Calculated properties

Task: estimate the PET-OMAD-S+D3(BJ) (machine-learned potential) result for Sc2Sb2Se3Te3 in Cm (remark: without LO-TO splitting).
Answer: ω_max(Γ) 269 1/cm

Q: What does LDA give for the (100) surface of BeZn3S4 in I-42m (10.5 Å film)?
A: The electron affinity is 5.31 eV.

Q: What does LDA give for a neutral aluminum vacancy in InAlBSb3 in Imm2 (30-atom host supercell, chemical potentials taken from the elemental phases) (remark: doubtful: it includes the strain energy of another functional's geometry)?
A: The E_f is 1.59 eV.

Task: estimate the r2SCAN result for the (010) surface plane of Ca2AuGa in Amm2 (film thickness 4.1 Å).
Answer: specific surface energy 0.71 J m⁻²

Q: What does AM05 give for MnHgC4N4S4 in I-4?
A: The calculated widest band gap in the vicinity of the Fermi level is 1.687 eV and the calculated gap between the highest occupied and lowest unoccupied levels is 1.687 eV.

Q: What does PBEsol give for HfTi3Ga2 in Pmc21?
A: The cell volume per atom is 17.0 Å3/atom.

Task: estimate the PBEsol+DMFT result for Cr substituting for Cu in chalcostibite CuSbS2 in Pnma (1 in 8).
Answer: largest paramagnetic-state d-shell local moment at long times 4.588 μB and maximum equal-time d-shell moment 4.636 μB

Task: estimate the r2SCAN result for Cd3Zn2SSe4 in R3m.
Answer: harmonic average of the effective mass of holes over crystal directions 0.341 m_0

Q: What does r2SCAN give for an indium atom occupying a manganese lattice site in L12 MnNi3 in Pm-3m (1/8 substitution)?
A: The a-axis length is 3.567 Å, the average distance from the impurity site to the 12 nearest atoms is 2.577 Å and the change in cell volume per atom is 1.573 %.

Q: What does PBEsol give for a neutral carbon vacancy (site 2 of 4) in W3MoC2 in P2/m (36-atom host supercell, chemical potentials taken from the elemental phases)?
A: The E_f is 0.80 eV.

Task: estimate the HSE06 result for Ti6CoCu in I4/mmm.
Answer: near-Fermi-level density of states (DOS, window half-width ≈ 0.2 eV) 0.549 states/eV per atom

Task: estimate the r2SCAN result for CsRbTe3 in Cmc21.
Answer: E_form -0.90 eV atom⁻¹

Task: estimate the HSE06 result for a zinc atom occupying an aluminum lattice site (site 2 of 2) in La5InAl4 in P4/mmm (1/16 substitution).
Answer: substitution energy E_sub 0.10 eV

Q: What does HSE06 give for a thin (110)-oriented layer of RbK4F5 (approx. thickness: 11 Å, orientation: {321} (parent cubic basis), substitution: Cs for outermost K)?
A: The calculated band gap is 5.86 eV.

Q: What does HSE06 give for HfZr3Au2 in P4mm (remark: doubtful: it includes the strain energy of another functional's geometry)?
A: The E_form is -0.45 eV atom⁻¹.

Task: estimate the r2SCAN result for a neutral chlorine vacancy (site 1 of 3) in La4CoCl5 in C2/m (30-atom host supercell, chemical potentials taken from the elemental phases).
Answer: E_f 4.56 eV